First-principles data

At the PBE+D3(BJ) level, WS2 [P63/mmc] (+3% uniaxial strain along [11-20]) shows a lattice constant c of 12.09 Å, a D_calc of 7.724 g cm⁻³, a mean nearest-neighbour distance of 2.399 Å, a shortest bond length from S to its first coordination sphere of 2.399 Å, a longest S bond length in the first coordination shell of 2.423 Å and an avg. transverse strain εT of -0.524 %. In experiments on unstrained WS2 (P63/mmc), the density is 7.6 g/cm³. In experiments on unstrained WS2 (tungstenite, P63/mmc), a = 3.154, c = 12.362 Å.

At the DFT-PBEsol level, La2PbHfO6 [R-3] (remark: doubtful: it includes the strain energy of another functional's geometry) shows a formation energy from the elements of -3.0 eV per atom.

According to PET-OMAD-S (machine-learned potential), InLiO [P4/mmm] (+1.5% equibiaxial strain in (110)) has a mean atomic volume of 13 Å^3/atom.

At the PET-MAD-S 1.6+D3(BJ) (machine-learned potential) level, ZnCo2S4 [Fd-3m] (+3% uniaxial strain along [001]) shows an E(ε) − E(0) of 5.509 meV atom⁻¹ and a σ (uniaxial, tension positive) of 3.880 GPa.

At the PET-OMat-S+D3(BJ) (machine-learned potential) level, GaInN4Y2 [R3m] (remark: without LO-TO splitting) shows a maximum zone-center phonon frequency (no LO-TO splitting) of 594 1/cm.

According to SevenNet-0 (machine-learned potential), PdPtTe2 [P-3m1] has an elastic stiffness coefficient c44 of 7.11 GPa, a ν_VRH of 0.460, an aggregate compressional wave velocity VP of 3.321 km/s, an aggregate shear-wave velocity VS of 0.901 km/s and an elastic-constant Debye temperature TD of 108.6 K.

At the DFT-PBEsol level, Au4OS [P-43m] (remark: doubtful) shows a mean atomic volume of 20 Å^3/atom.

According to DFT-PBE, AlAs2Ga2N [P3m1] (-0.75% equibiaxial strain in (0001)) has an a of 3.776 Å, a lattice constant c of 9.336 Å, a D_calc of 4.758 g cm⁻³, a mean nearest-neighbour distance of 2.200 Å, a shortest bond length from As to its first coordination sphere of 2.391 Å and a longest As bond length in the first coordination shell of 2.479 Å.